Computed values

interstitial oxygen near the SiO2-on-Si0.75Ge0.25(001) interface, Si0.75Ge0.25 strained to Si, 0.8 Å inside the Si0.75Ge0.25 from interface no. 2, bonded to 2 Si for the 0 charge state, to 2 Si for the -2 charge state | HSE06 (remark: one site in one model; a metastable level; its rebonding leaves an atom further out short of a bond; this method missed its lab check) | transition level above valence band of Si0.75Ge0.25 (-1/-2) 0.42 eV | transition level below conduction band of Si0.75Ge0.25 (-1/-2) 0.50 eV | transition level above valence band of amorphous SiO2 (-1/-2) 4.80 eV | transition level below conduction band of amorphous SiO2 (-1/-2) 2.67 eV